Computed values

[DFT-r2SCAN] KFe₂S₄ in I4/m: atomic volume = 23.7 A^3/atom